Nb2Cr3Al [R-3m, rhombohedral], Cd(Al) center, 1 out of 4
functional: LDA
remark: doubtful: it includes the strain energy of another functional's geometry
substitution energy: 2.30 eV

BaCa2MgSi2O8 [P-3], Ga substituting for Si, 1 in 6
functional: HSE06
remark: doubtful: it includes the strain energy of another functional's geometry
substitution energy: 6.65 eV